## Mg2GeO4 in P4_122, (110) surface plane
r²SCAN results
specific surface energy: 1.15 J/m²

## Ag2MoO4 in Fddd, (111) surface plane
r²SCAN results
remark: perhaps lowered by a distortion
specific surface energy: 0.33 J/m²

## Sr2BeSb2 in I-42d, (001) surface plane
r2SCAN+rVV10 results
specific surface energy: 0.69 J/m²

## Sr3Sc2N4 in Pnna, (101) surface plane
r²SCAN results
specific surface energy: 0.87 J/m²

## Pt4Si3As in P21, (100) surface
PBEsol results
specific surface energy: 0.73 J/m²

## SnGe2O6 in P4_2/mnm, (110) surface plane
r2SCAN+rVV10 results
specific surface energy: 1.38 J/m²

## Nb3In in Pm-3n, (111) surface
r²SCAN results
specific surface energy: 2.00 J/m²

## InGa3Ge2S2 in C2, (210) surface plane
r²SCAN results
specific surface energy: 0.66 J/m²